Computed values

tetragonal Y₂Cu₄Zn₃Al (#115)
functional: r2SCAN
bare Drude plasma energy: 5.77 eV
minimum unscreened ħω_p over polarizations: 4.38 eV
first (lowest) plasmon energy: 13.24 eV
−ε_1/ε_2 at 633 nm: 1.6
absorptance averaged over the solar spectrum in the opaque limit: 26 %
fraction of daylight transmitted by a 10-nm-thick film: 48 %

C11H10O5 (P21)
functional: r²SCAN+rVV10
shortest H–O distance: 0.99 Å
shortest C–H distance: 1.08 Å
shortest C–O distance: 1.22 Å
distance between nearest carbon atoms: 1.37 Å

tetragonal Nb₃Ir₂Pt (#123)
functional: r2SCAN
bare Drude plasma energy: 6.78 eV
minimum unscreened ħω_p over polarizations: 6.02 eV
first (lowest) plasmon energy: 13.41 eV
absorptance averaged over the solar spectrum in the opaque limit: 37 %
fraction of daylight transmitted by a 10-nm-thick film: 14 %
width of the hyperbolic frequency range: 0.00 eV

tetragonal Sc₅AuZn₄ (#123)
functional: r2SCAN
CIE 1976 lightness: 74
CIE a*: 1
color parameter b*: 4
colour coordinate C* (CIELAB): 4

orthorhombic ScCuAl₂ (#63)
functional: r2SCAN
shortest Cu–Al distance: 2.47 Å
shortest Sc–Cu distance: 2.72 Å

triclinic C₃H₉Cl₂N₅ (#2)
functional: r²SCAN+rVV10
hole effective mass at 5° from the a axis: 3.2 m_e
effective mass of holes at 8° to the b-axis: 15 m_e
hole effective mass at 4° from the normal to the ab plane: 44 m_e

Ba2Pd3Cu (R-3m)
functional: r2SCAN
shortest Pd–Cu distance: 2.75 Å
shortest Ba–Pd distance: 3.17 Å

orthorhombic Co₇Ni₃ (#38)
functional: r2SCAN
shortest Co–Ni distance: 2.44 Å
distance between nearest nickel atoms: 2.44 Å
distance between nearest cobalt atoms: 2.45 Å